Calculated properties

[LDA] In/Y co-doped rocksalt AlN with 8.33% In and 8.33% Y on the cation sites, stress-free, Al40In4Y4N48 SQS supercell, one configuration (remark: the same calculation in r2SCAN+rVV10 missed its lab check): energy referenced to the wurtzite polymorph = 305.3 meV per formula unit